{"compound": "Pd2B/F-terminated diamond(001) interface", "method": "r²SCAN with HSE06 band edges", "remark": "this method failed its lab check", "electron barrier [eV]": 1.29, "hole barrier [eV]": 4.01}
{"compound": "YS on O-terminated diamond(001)", "method": "r2SCAN meta-GGA", "interface energy [J/m²]": -4.40}